## diamond cubic Si (Fd-3m), Ge on Si's site next to Se on Si's site, net spin 0 μB at charge +2 and 1 μB at charge +1
r2SCAN results
remark: such barriers missed their lab check, and real ones can be far lower
E_b (Marcus), electron capture, q = +2: 2.50 eV
classical barrier for hole capture at charge state +1 (configuration-coordinate diagram): 0.43 eV
Marcus barrier for valence-band hole capture by the +1 charge state: 0.43 eV

## monoclinic hafnium(IV) oxide, defect pair of a Si substitutional on Hf and a vacancy on the O sublattice (Si_Hf–V_O), O site, CN = 3 (Hf), d_avg = 2.08 Å, M = 0 μB (q = +2), 1 μB (q = +1)
HISS results
remark: one charge is never the lowest (negative U); the host also self-traps holes; such barriers missed their lab check, and real ones can be far lower
Marcus barrier for valence-band hole capture by the +1 charge state: 2.02 eV